Simulation summary

## LiMgInO₃ in #44
r2SCAN with spin–orbit coupling results
spin-orbit-induced spin splitting in the valence band: 0.00 meV
conduction-band spin splitting: 0.00 meV